Compound & Space group & System & Method & Remark & Result \\
\hline
the gas-phase reaction Ru(C2H5)Cp(CO)2 + Si(NH2)(OSiH3)3 → Ru(NHSi(OSiH3)3)Cp(CO)2 + C2H6 & - & second reactant: a molecular model of an amino group on oxide; surface modeled: silicon oxynitride & PW6B95-D3(BJ)//ωB97X-D3(BJ) & not checked against measurements & enthalpy change at 298 K from the separated reactants to the singlet activated complex of step 3 of 3 21.3 kJ mol⁻¹ \\
wurtzite AlN & P63mc & Hf on Al's site next to O on N's site, charge +1, spin 1/2, about C1 symmetry, nucleus: N with 4 Al at 1.88 to 1.89 Å, 3.55 Å from the atom with the most spin & HSE06 & - & smallest-magnitude principal value of the ¹⁴N hyperfine tensor 26.3 MHz; ¹⁴N A-tensor eigenvalue of intermediate magnitude 26.5 MHz; ¹⁴N hyperfine A-tensor eigenvalue with the largest absolute value 33.7 MHz; core-polarization correction to the ¹⁴N Fermi-contact hyperfine coupling -1.84 MHz \\
ZrO$_{2}$ in the tetragonal P42/nmc phase with 6.25% zinc and 6.25% tungsten substitution on the cation sublattice & - & fully relaxed, single Zr$_{28}$Zn$_{2}$W$_{2}$O$_{64}$ SQS & r2SCAN+rVV10 & this method missed its lab check & ΔE vs. Pca2_1 6.3 meV per formula unit \\
Ru & P63/mmc & Mo-F pair (Mo on Ru's site and F off-centre on a vacant Ru site), 96-site supercell, 3.43 Å apart, on lattice sites 3.79 Å apart, sharing 2 host neighbours, F beside 3 Ru & r²SCAN & - & shortest F-Ru interatomic distance 2.15 Å; F off-site displacement 0.72 Å \\
SiCl$_{4}$ on CH$_{2}$CHCH$_{2}$-covered, Si-terminated NiSi$_{2}$(111) (CH$_{2}$CHCH$_{2}$ coverage 5.2 nm⁻²) & - & in-plane cell area 1.15 nm² & rev-vdW-DF2 & this method missed its lab check on clean surfaces; the surface itself rearranges; the layer has a lower arrangement that the search missed; the search may have missed a lower arrangement of the layer & adsorption energy, with more negative values meaning stronger binding -0.46 eV; change in adsorption energy relative to the clean surface (positive = weaker binding) -0.06 eV \\
the gas-phase ion-pair formation e⁻ + SbH2(OtBu) → SbH(OtBu)⁺ + H⁻ + e⁻ & - & - & PBE0-D3(BJ)//ωB97X-D3(BJ) & not checked against measurements & thermochemical threshold at 0 K 9.45 eV \\
a free-standing (111) film of 6 cation layers cut from polar orthorhombic (Pca21) Hf0.5Zr0.5O2 & - & polar axis c, Hf and Zr in alternate planes, with 1 × (OH⁻ added on the positive face and H⁺ added on the negative face), doped with 1 Ti for Hf per 45 Å² cell, dopants in the outermost cation layer at the polarization's positive face & r2SCAN+rVV10 & not checked against measurements & mean change on doping in the bond vectors of cation layer 1, counted from the polarization's positive face 0.16 Å; mean change on doping in the bond vectors of cation layer 2, counted from the polarization's positive face 0.03 Å; mean change on doping in the bond vectors of cation layer 3, counted from the polarization's positive face 0.01 Å; mean change on doping in the bond vectors of cation layer 4, counted from the polarization's positive face 0.00 Å; mean change on doping in the bond vectors of cation layer 5, counted from the polarization's positive face 0.00 Å; mean change on doping in the bond vectors of cation layer 6, counted from the polarization's positive face 0.00 Å \\
otherwise H-covered Si(001)-2×1 & - & reaction PHC(CH3)3* → PH2* + CH2C(CH3)2(g) (β-hydride elimination; the group's β H atom goes to the P atom that bore the alkyl) at the two atoms of one dimer (Si-PHC(CH3)3 and Si-H), 2.36 nm² cell & transition-state theory on rev-vdW-DF2//r2SCAN+rVV10 & not checked against measurements; a lower path may exist; a structure isn't fully relaxed & log10 of k in 1/s for the activated step at a temperature of 400 °C -1.7; log10 of k in 1/s for the activated step at a temperature of 600 °C 2.0; log10 of k in 1/s for the activated step at a temperature of 800 °C 4.4; log10 of k in 1/s for the activated step at a temperature of 1000 °C 6.0 \\
cobalt (Co) & Fm$\bar{3}$m & complex formed by two interstitial nitrogen atoms, supercell of 108 sites, pair distance 3.66 Å, 1 shared host neighbour, each N with 6 neighbouring Co & r²SCAN & - & relaxation volume change ΔV$_{rel}$ on pairing -0.4 Å³; maximum host-atom displacement 0.16 Å; N Bader charge -1.21 e; shortest N-Co interatomic distance 1.83 Å \\
IrAl(001)/KNbO$_{3}$(001)/IrAl(001) capacitor (P4mm film, Ir-terminated electrodes) under short-circuit boundary conditions & - & 16 cation planes thick, ending in NbO2 below and KO above, CsCl-type IrAl strained to fit the film, abrupt single-domain model, polarized toward the top interface, reached by spontaneous reversal from the opposite polarity & PBEsol on r2SCAN+rVV10 geometries & the same calculation in HSE06 missed its lab check; the electrode is strained by up to 6.1%; sensitive to the k-mesh; carriers spilled into the film in r2SCAN+rVV10, so barriers and fields reflect a pinned band edge, not the interface & conduction-band offset from the electrode Fermi level (P away from the interface) 0.04 eV; electron Schottky barrier height with polarization pointing toward the interface -0.32 eV; Φ$_{p}$ (P pointing away from the interface) 1.51 eV; p-type Schottky barrier with polarisation pointing towards the interface 1.87 eV \\
4H-SiC(0001) with each top Si singly capped by H, 12.2 H per nm² of which are replaced by I & - & surface area of 0.98 nm² per cell & r2SCAN+rVV10 & a rebuilt layer, which a real surface needn't reach; on the hexagonally stacked one of this polytype's two terraces; this method missed its lab check on level shifts & vacuum level shift relative to the unmodified surface, referenced to the electrostatic potential deep in the slab 0.87 eV \\
a-In-Zn-O (cation ratio In:Zn = 1:3) & - & O atom (bonded to 4 Zn; 3.90 Å from the defect) at an O vacancy (charge +2; the missing O was bonded to 1 In and 3 Zn; nearest metals Zn at 2.1 Å, Zn at 2.1 Å, In at 2.5 Å, Zn at 2.8 Å and In at 3.3 Å) & HSE06 on r2SCAN geometries & such values missed their lab check; a learned potential made the glass & ¹⁷O quadrupolar coupling constant C_Q -2.32 MHz \\